Simulation summary

| Formula | Theory | Log10 of the contact resistivity in Ω cm² |
|---|---|---|
| substitutional B on Si site 4 of plane 4, with 4 Si nearest neighbors, in sample 1 of an amorphous Ti0.50Si0.50 contact to Si | a tunnelling model on HSE06+SOC | -8.98 |
| P for Si in plane 1 (site 5, with 1 Ti and 4 Si as neighbours) at a contact of amorphous Ti0.50Si0.50 on Si, wide sample 6 | a tunnelling model on r2SCAN (VASP, relaxed, force limit: 0.01) | -9.20 |
| Ga substituting for Ge in the film of an amorphous Ti0.50(Si,Ge)0.50 contact on Si0.5Ge0.5 (site 1, 5 Ti and 1 Ge neighbors, sample 13) | a tunnelling model on r2SCAN (VASP, relaxed) | -8.90 |
| substitutional In on Si site 1 of plane 4, with 4 Si nearest neighbors, in sample 2 of an amorphous Ti0.33Si0.67 contact to Si | a tunnelling model on r2SCAN (VASP, relaxed) | -9.34 |
| substitutional Al on Si site 2 (2 Ti and 2 Si neighbors) in layer 1 of the a-Ti0.50Si0.50/Si interface (sample 10) | a tunnelling model on HSE06+SOC | -8.38 |
| substitutional In on Si site 4 (1 Hf and 4 Si neighbors) in layer 2 of the a-Hf0.50Si0.50/Si interface (sample 4) | a tunnelling model on r2SCAN (VASP, relaxed, spin orbit: False) | -8.84 |
| antimony dopant replacing silicon at site 6 of atomic plane 4 (coordinated by 4 Si) at the interface between silicon and amorphous Ti0.50Si0.50, wide sample 6 | a tunnelling model on HSE06+SOC | -9.34 |
| B_Si defect coordinated to 2 Ge and 2 Si at site 1 in plane 4 of Si0.5Ge0.5/a-Ti0.50(Si,Ge)0.50 junction sample 14 | a tunnelling model on r2SCAN (VASP, relaxed, k points: 6) | -9.41 |
| sample 4 of the Si0.5Ge0.5/amorphous Ni0.50(Si,Ge)0.50 junction with Si replaced by In at site 4 of plane 2 (neighbour shell of 1 Ni, 2 Ge and 2 Si) | a tunnelling model on r2SCAN (VASP, relaxed, spin orbit: False) | -9.15 |
| Ge-site Sn impurity in the amorphous overlayer of Ti0.33(Si,Ge)0.67/Si0.5Ge0.5 contact sample #4 (site #4, neighbors Ti ×2, Ge ×3, Si ×1) | a tunnelling model on r2SCAN (VASP, relaxed) | -9.17 |
| substitutional Se on Si site 3, coordinated by 6 Ti and 1 Si, on the film side of the interface between Si and amorphous Ti0.50Si0.50 (wide sample 8) | a tunnelling model on HSE06+SOC | -8.94 |
| P for Ge in plane 2 (site 3, with 1 Ge and 3 Si as neighbours) at a contact of amorphous Ti0.33(Si,Ge)0.67 on Si0.5Ge0.5, sample 3 | a tunnelling model on r2SCAN (VASP, relaxed) | -9.50 |
| substitutional S on Si site 1, coordinated by 4 Ti and 3 Si, on the film side of the interface between Si and amorphous Ti0.50Si0.50 (wide sample 1) | a tunnelling model on r2SCAN (VASP, unrelaxed) | -9.34 |
| arsenic dopant replacing silicon at site 1 of atomic plane 4 (coordinated by 4 Si) at the interface between silicon and amorphous Ti0.50Si0.50, wide sample 5 | a tunnelling model on HSE06+SOC | -9.36 |
| wide sample 3 of the Si/amorphous Ti0.50Si0.50 interface with Ga in place of Si at site 6 of layer 2 (surrounded by 2 Ti and 4 Si) | a tunnelling model on HSE06+SOC | -8.19 |
| substitutional P on Si site 3 (4 Co and 2 Si neighbors) in layer 1 of the a-Co0.50Si0.50/Si interface (sample 2) | a tunnelling model on r2SCAN (VASP, relaxed) | -8.95 |
| substitutional In on Si site 1 of plane 4, with 4 Si nearest neighbors, in sample 1 of an amorphous Pt0.50Si0.50 contact to Si | a tunnelling model on HSE06+SOC | -9.12 |
| substitutional P on Si site 1 of plane 3, with 4 Si nearest neighbors, in sample 3 of an amorphous Zr0.50Si0.50 contact to Si | a tunnelling model on r2SCAN (VASP, relaxed) | -9.54 |
| Se_Ge at the a-Ti0.50(Si,Ge)0.50/Si0.5Ge0.5 interface (wide sample 3, plane 1, site 6, neighbors: 3 Ti, 3 Ge, 2 Si) | a tunnelling model on r2SCAN (VASP, unrelaxed) | -9.14 |
| substitutional P on Si site 4 (6 Ni neighbors) in the amorphous Ni0.50Si0.50 contact film on Si (sample 2) | a tunnelling model on r2SCAN (VASP, relaxed) | -9.09 |
| substitutional As on Si site 1 (1 Mo and 4 Si neighbors) in layer 1 of the a-Mo0.33Si0.67/Si interface (sample 1) | a tunnelling model on HSE06+SOC | -8.95 |
| Al-for-Ge substitution at plane 5, site 3 (3 Ge + 1 Si coordination) in a-Ti0.50(Si,Ge)0.50-on-Si0.5Ge0.5 contact sample 9 | a tunnelling model on r2SCAN (VASP, relaxed) | -9.43 |
| sulfur dopant on germanium site 8 (surrounded by 9 Ti) in the film of an a-Ti0.62(Si,Ge)0.38-on-Si0.5Ge0.5 contact (sample 3) | a tunnelling model on HSE06+SOC | -8.78 |
| substitutional Sn on Si site 1 of plane 4, with 4 Si nearest neighbors, in sample 2 of an amorphous Mo0.33Si0.67 contact to Si | a tunnelling model on HSE06+SOC | -9.11 |